| Compound | Space group | System | Method | Lowest zone-center optical phonon frequency (negative if imaginary) [cm⁻¹] |
|---|---|---|---|---|
| Sr2Ni2Ru2Si3Ge | C2 | +1.5% (001) biaxial strain, out-of-plane dimension fixed | PET-OMat-S (machine-learned potential) | 101.2 |